Simulation summary

The (001) surface of TiAl2 in Pmmn (8.4 Å film) was studied in HSEsol (remark: doubtful: it includes the strain energy of another functional's geometry), where its surface energy γ equals 1.68 J/m2.

Substitutional I on the S site (I_S) (site 6 of 8) in zinc sulfide in P3m1 (1 in 24) was studied in HSE06, where its theoretical largest eigenvalue gap in the neighborhood of the Fermi level equals 2.845 eV and its theoretical HOMO-LUMO gap equals 0.000 eV. Experimentally, undoped ZnS (sphalerite, F-43m) has a band gap of 3.6 eV (at Γ).

Within PBEsol+DMFT, ZrTi3Se12 in Cm is found to have a maximum dynamically screened moment of a d shell in the paramagnetic state of 0.000 μ_B and a maximum short-time (τ = 0) d-shell moment of 1.509 μ_B.

The (010) surface of Cd2Hg2STe3 in Cm (11.2 Å film) was studied in PET-OMAD-S (machine-learned potential), where its surface energy γ equals 0.20 J/m2.

Substitutional Ir on the Sr site (Ir_Sr) in strontium metasilicate in Pm-3m (1 in 8) was studied in vdW-DF2, where its net spin magnetization integrated over the cell equals 3 μ_B and its highest spin moment of any atom equals 2.298 μ_B.

The (100) surface of ScRhPtSn in I-4m2 (8.4 Å film) was studied in r2SCAN+D3(BJ), where its theoretical VBM–CBM gap equals 0.00 eV.

Within revTPSS, Hf4N3 in R3m is found to have a density of electronic states g(E) within roughly 0.4 eV on either side of the Fermi level of 0.426 states/eV per atom.

Zr substituting for Hf in Ti2HfCN2 in P-3m1 (12.5% Zr) was studied in TASK, where its density of electronic states g(E) within roughly 0.4 eV on either side of the Fermi level equals 0.314 states/eV per atom.